First-principles data

At the a mean-field microkinetic model on RPBE//rev-vdW-DF2 (worse than guessing on published processes) level, thermal ALD of Rh on Rh(111) using Rh(acac)(cod) and N2O (doses: 10 Pa for 2 s then 100 Pa for 10 s, with 5 s purges, acac: acetylacetonate, cod: 1,5-cyclooctadiene) (remark: this model missed its lab check; the model has no sink for the precursor's carbon, so any that stays limits growth; no growth of Rh; that may be false, as this functional puts deposition too far uphill) shows a net Rh GPC at 100 °C of 0.00 atoms/nm², a net Rh GPC at 200 °C of 0.00 atoms/nm², a net Rh GPC at 300 °C of 0.00 atoms/nm² and a net Rh GPC at 400 °C of 0.00 atoms/nm².